Calculated properties

Q: What does HSE give for Ba3SrAsSbBr2 [Pm]?
A: The ΔE_mix vs. P2/m Sr4AsSbBr2 and P2/m Ba4AsSbBr2 is 7.251 meV/atom.